Ca3CuIn3Si2 (P-62m) | HSE06 (remark: doubtful: it includes the strain energy of another functional's geometry) | formation energy per atom -0.41 eV atom⁻¹
TaW₃SSe₇ (Cm) | r2SCAN (remark: doubtful: it includes the strain energy of another functional's geometry) | formation energy per atom -0.71 eV atom⁻¹
TiCu₅Au₄ (C2/m) | PBEsol | formation energy per atom -0.13 eV atom⁻¹
YNi₄As₂ (P4₂/mnm) | SOGGA (remark: doubtful: it includes the strain energy of another functional's geometry) | formation energy per atom -0.70 eV atom⁻¹
TaTiSi (P4/mbm) | r²SCAN+SOC | formation energy per atom -0.70 eV atom⁻¹
Mg3WO6 (R-3) | PBEsol | formation energy per atom -2.58 eV atom⁻¹
Fe₆CoPt (P4/mmm) | PBEsol | formation energy per atom -0.03 eV atom⁻¹
KScTi₂O₆ (C2/c) | HSE06 | formation energy per atom -3.10 eV atom⁻¹
PdAu₂Ag₅ (Pbam) | vdW-DF3-opt1 (remark: doubtful: it includes the strain energy of another functional's geometry) | formation energy per atom -0.07 eV atom⁻¹
CdHg₂SeTe₂ (Cmc2₁) | PET-OMAD-S+D3(BJ) (machine-learned potential) | formation energy per atom -0.16 eV atom⁻¹
Ni₅O₈ (C2/m) | r²SCAN+rVV10 (remark: not the ground state; doubtful: it includes the strain energy of another functional's geometry) | formation energy per atom -1.07 eV atom⁻¹
Ba₂PtCu (R3m) | LDA (remark: doubtful: it includes the strain energy of another functional's geometry) | formation energy per atom -0.40 eV atom⁻¹
Mn₃Ni (P6₃/mmc) | r2SCAN | formation energy per atom 0.31 eV atom⁻¹
Ti4AlCN2 (P63/mmc) | LDA (remark: doubtful: it includes the strain energy of another functional's geometry) | formation energy per atom -1.54 eV atom⁻¹
KLaS₂ (R-3m) | mBEEF (remark: doubtful: it includes the strain energy of another functional's geometry) | formation energy per atom -2.19 eV atom⁻¹
Pb2TiSnO6 (P4/mmm) | PBEsol | formation energy per atom -1.89 eV atom⁻¹
SrTaF₇ (P2₁/m) | PBEsol | formation energy per atom -3.54 eV atom⁻¹
AgNCO (Cmcm) | r²SCAN+D3(BJ)-ATM | formation energy per atom 0.35 eV atom⁻¹
Ag₄Au₄Ga₂Sb (C2/m) | r2SCAN | formation energy per atom -0.03 eV atom⁻¹
ZrSHBr (R3m) | PET-OMat-S+D3(BJ) (machine-learned potential) | formation energy per atom -1.41 eV atom⁻¹
Rb₂AgRhCl₆ (Fm-3m) | vdW-DF (remark: doubtful: it includes the strain energy of another functional's geometry) | formation energy per atom -1.46 eV atom⁻¹
CuNi₃O₄ (Fmmm) | r²SCAN-L (remark: doubtful: it includes the strain energy of another functional's geometry) | formation energy per atom -0.98 eV atom⁻¹
Lu₂AuCu (Pmc2₁) | PET-OMat-S (machine-learned potential) | formation energy per atom -0.62 eV atom⁻¹
La₃Ag₃In (P-1) | SevenNet-0 (machine-learned potential) | formation energy per atom -0.32 eV atom⁻¹